Si(100)-2×1 fully covered by H–Si–Si–NH2 dimers with the same orientation along the row, HfCl4 adsorbed on a full inhibitor layer of butanethiol (bound by BuSH + NH2* → C4H9S* + NH3; 3.4 per nm²), less one molecule per cell,, 1.18 nm² cell by r2SCAN+rVV10 → shortest Cl–H distance between the molecule and the surface (Cl in the molecule, H in the surface) 2.55 Å, d(Hf_mol···S_inh), shortest 2.82 Å, shortest Hf–N distance between the molecule and the surface (Hf in the molecule, N in the surface) 2.43 Å, Hf height of the precursor above the pristine layer's top heavy atom -1.6 Å
W(110) + (2×1)-O(3-fold hollow) at θ = 1/2, bis(ethylcyclopentadienyl)ruthenium adsorbed on a full inhibitor layer of aniline (bound by aniline → C6H6N* + ½ H2; 3.5 per nm²), 1.70 nm² cell by rev-vdW-DF2//r2SCAN+rVV10 (remark: not checked against measurements) → adsorption energy for molecular (undissociated) adsorption, negative if favourable -0.45 eV
bare Ru(0001), reaction [C6H17N2Si]* + HfCp2Me2 → Me* + [C6H17N2Si]Hf(C5H5)2Me* (HfCp2Me2 = bis(cyclopentadienyl)dimethylhafnium) at a full inhibitor layer of bis(dimethylamino)dimethylsilane (bound by SiMe2(NMe2)2 → SiC6H17N2* + ½ H2; 1.9 per nm²), less one molecule per cell,, 1.57 nm² cell, gas at 10 Pa by transition-state theory on r2SCAN+rVV10 (remark: not checked against measurements; from a constrained structure, not a true saddle; with estimated vibrations) → log10 of the prefactor of the reaction from the adsorbed state in s⁻¹ at 250 °C 13.1, log10(k/s⁻¹) from the adsorbed state at 250 °C -6.9
a-SiO2 with an OH site density of 4.1 sites/nm², dicarbonyl(cyclopentadienyl)(ethyl)ruthenium adsorbed on a full inhibitor layer of bis(dimethylamino)dimethylsilane (bound by SiMe2(NMe2)2 + H* → SiC4H12N* + C2H7N; 2.1 per nm²), 1.45 nm² cell by transition-state theory on ωB97M-V//r2SCAN+rVV10 (remark: not checked against measurements; one patch of a glass that a learned potential made; the slab has a lower form; with estimated vibrations) → molecular desorption activation energy from the local Arrhenius slope at 250 °C 0.72 eV, common logarithm of k_des in s⁻¹ for the molecularly adsorbed species leaving intact at 150 °C 9.3, common logarithm of k_des in s⁻¹ for the molecularly adsorbed species leaving intact at 250 °C 11.0, common logarithm of k_des in s⁻¹ for the molecularly adsorbed species leaving intact at 350 °C 12.1